Simulation summary

N-site S (S_N) (next to 3 Nb and 3 Ti) in ordered Zr0.5Ti0.5NbN2 (P3m1, no. 156) (1 in 16) was studied in SevenNet-0 (machine-learned potential), where its substitutional energy equals 1.06 eV.
Within PET-OMat-S (machine-learned potential), K-site Sr (Sr_K) in KAuCdSe2 (P-1, no. 2) (1 in 6) is found to have a substitutional energy of -0.79 eV.
C-site N (N_C) in rock-salt NbC (Fm-3m, no. 225) (1 in 27) was studied in DFT (r2SCAN) (remark: doubtful), where its substitutional energy equals -1.16 eV.
In substituting for Cu in stannite Cu2CdGeSe4 (I-42m) (1 in 8) was studied in DFT (r2SCAN), where its substitutional energy equals 0.97 eV.
Within MACE-MPA-0 (machine-learned potential), N-site C (C_N) (next to 3 Hf, 2 N and 3 Ti) in HfZrTiN3 (P-6m2, no. 187) (1 in 24) is found to have a substitutional energy of 1.64 eV.
O-site H (H_O) in tetragonal zircon BiVO4 (I4_1/amd, no. 141) (1 in 24) was studied in hybrid DFT (HSE06), where its substitutional energy equals 3.63 eV.
Si-site Li (Li_Si) (site 2 of 3) in Mg9Si5 (P6_3/m, no. 176) (1 in 10) was studied in DFT (LDA), where its substitutional energy equals 0.86 eV.
Zn substituting for Pd in PdSn5 (Fmmm) (1 in 4) was studied in r²SCAN+rVV10 (remark: doubtful), where its substitutional energy equals 1.31 eV.